{"compound": "HgMoO4", "space_group": "C2/c", "method": "DFT-PBEsol", "mean high-frequency relative permittivity": 5.491, "n_avg (long-wavelength limit, mean over directions)": 2.343}
{"compound": "CaLaNiCu", "space_group": "Amm2", "method": "SevenNet-0 (machine-learned potential)", "Hill-averaged shear modulus GH [GPa]": 11.57, "polycrystalline Young's modulus (Hill) [GPa]": 32.24, "Poisson's ratio (Hill)": 0.394, "longitudinal acoustic velocity (polycrystalline average) [km s⁻¹]": 3.493, "speed of sound (shear waves, polycrystal) [km s⁻¹]": 1.464, "Debye temperature ΘD from the average sound velocity [K]": 172.9}
{"compound": "ordered Cd0.4Zn0.6S0.2Se0.8", "space_group": "Cm", "method": "DFT-PBEsol", "effective mass of electrons [m_0]": 0.09}
{"compound": "MnAl", "space_group": "Pm-3m", "system": "-1% biaxial strain in the (111) plane", "method": "DFT-HSE06", "volume per atom [Å^3/atom]": 14.6}
{"compound": "SrAuLiSi2", "space_group": "I-4m2", "method": "DFT-HSE06", "elastic tensor component C33 [GPa]": 137.1, "elastic tensor component C44 [GPa]": 57.74, "Poisson's ratio (Hill)": 0.206, "longitudinal acoustic velocity (polycrystalline average) [km s⁻¹]": 4.758, "speed of sound (shear waves, polycrystal) [km s⁻¹]": 2.894, "Debye temperature ΘD from the average sound velocity [K]": 354.2}
{"compound": "InAl3AsSb3", "space_group": "Amm2", "method": "DFT-PBEsol", "hole effective mass (harmonic mean over directions) [m_0]": 0.121, "Hill-averaged shear modulus GH [GPa]": 28.06, "polycrystalline Young's modulus (Hill) [GPa]": 71.79, "Poisson's ratio (Hill)": 0.279, "estimated Vickers hardness (empirical correlation) [GPa]": 4.237}
{"compound": "FeIr3Rh", "space_group": "Cm", "method": "DFT-r2SCAN", "remark": "not the ground state", "volume per atom [Å^3/atom]": 13.8}
{"compound": "TaV2Mn", "space_group": "Immm", "method": "DFT-PBEsol", "speed of sound (shear waves, polycrystal) [km s⁻¹]": 2.764, "Debye temperature ΘD from the average sound velocity [K]": 388.9}
{"compound": "Ba4PO", "space_group": "P2/m", "method": "MACE-MPA-0 (machine-learned potential)", "volume per atom [Å^3/atom]": 40.6}
{"compound": "ordered Ta0.5Nb0.5AsP", "space_group": "P-1", "method": "optB88-vdW", "remark": "doubtful: it includes the strain energy of another functional's geometry", "mixing enthalpy with respect to C2/m NbAsP and C2/m TaAsP [meV/atom]": -0.804}
{"compound": "Cu2CdGeS2Te2", "space_group": "Fmm2", "method": "PET-OMat-S (machine-learned potential)", "bulk modulus B0 [GPa]": 53}
{"compound": "In2C3N6", "space_group": "C2/m", "system": "-3% uniaxial strain along [100]", "method": "DFT-HSE06", "remark": "without LO-TO splitting", "top zone-centre optical mode [cm-1]": 2185}
{"compound": "ordered In0.5Al0.5P0.75Sb0.25", "space_group": "R3m", "method": "DFT-HSE06", "remark": "without LO-TO splitting", "top zone-centre optical mode [cm-1]": 441}
{"compound": "AgZn2InO4", "space_group": "I-42m", "method": "HISS", "calculated Eg^dir [eV]": 2.054, "hole effective mass (harmonic mean over directions) [m_0]": 0.906}
{"compound": "MgCd2InPd6Si2", "space_group": "R3m", "method": "DFT-HSE06", "calculated E_gap [eV]": 0.00}
{"compound": "ordered Mg2Ta0.5Nb0.5N3", "space_group": "C2", "method": "DFT-r2SCAN", "remark": "without LO-TO splitting", "top zone-centre optical mode [cm-1]": 807}
{"compound": "AlBiO3", "space_group": "C2/m", "system": "-1% biaxial strain in the (001) plane", "method": "MS1", "strain energy per atom [meV/atom]": 1.466, "average of the two in-plane principal stresses (tension taken as positive) [GPa]": -1.610}
{"compound": "ordered Al2Zr0.5Ti0.5O5", "space_group": "Amm2", "method": "r²SCAN+D3(BJ)-ATM", "hole effective mass (harmonic mean over directions) [m_0]": 1.125}
{"compound": "ScZr3Al2", "space_group": "P-4m2", "system": "on the lattice of ScZr3Sn2", "method": "DFT-HSE06", "calculated E_gap [eV]": 0.00}
{"compound": "TiMo2", "space_group": "Cmcm", "method": "DFT-r2SCAN", "intrinsic resistivity at 300 K [μΩ-cm]": 15.0}
{"compound": "ordered YInSe2.5S0.5", "space_group": "Cm", "method": "r²SCAN+D3(BJ)", "lowest optical phonon frequency at Γ (imaginary shown as negative) [cm-1]": 30.50}
{"compound": "BaCa2Al", "space_group": "P4/mmm", "method": "DFT-PBEsol", "bulk modulus B0 [GPa]": 19}
{"compound": "TaNb6Ag", "space_group": "Pm-3", "method": "DFT-r2SCAN", "remark": "doubtful: the average over energy may be far from the value at the Fermi level itself, and can even change the other way", "density of states within about 0.2 eV of the Fermi energy [states/eV per atom]": 1.308}
{"compound": "Ti2Ga", "space_group": "P-62m", "method": "DFT-r2SCAN", "density of states within about 0.2 eV of the Fermi energy [states/eV per atom]": 0.687, "Drude plasma energy ħω_p averaged over directions [eV]": 2.676, "intraband plasma energy for polarisation parallel to the basal plane [eV]": 2.816, "unscreened plasma frequency along c [eV]": 2.371, "product of resistivity and electron mean free path, averaged over directions [10⁻¹⁶ Ω m²]": 20.51, "in-plane ρλ product [10⁻¹⁶ Ω m²]": 20.95}